DFT results

| compound | space group | method | result | measured |
|---|---|---|---|---|
| bcc beryllium | - | r2SCAN | density 1.92 g/cm³; energy above competing phases 99 meV/atom; cohesive energy 3.70 eV/atom; states at Fermi level 0.11 per eV per atom | density 1.806 g/cm³ (bcc, 1523 K); Be (P63/mmc): cohesive energy 3.36 eV per atom (sublimation energy) |
| tetragonal Na1 O1 Rb1 | #129 | r2SCAN+rVV10 | density 3.96 g/cm³; energy above competing phases -17 meV/atom; cohesive energy 2.87 eV/atom | - |